First-principles data

HSE run on Sr2Mg3O5 [Immm] finished: calculated E_g^dir = 3.341 eV
HSE run on cubic RhAsSe [P213] finished: calculated E_g^dir = 1.983 eV
HSE run on hexagonal NaLuO2 [P63/mmc], at 4 GPa finished: calculated E_g^dir = 5.570 eV
DD-r²SCANH run on Hf2TiSiO8 [I-4m2] finished: calculated E_g^dir = 6.540 eV